{"formula": "monoclinic WGeSi", "sg": "#12", "case": "(100) surface, 8.3 Å film", "xc": "GGA-PBEsol", "work function [eV]": 4.5}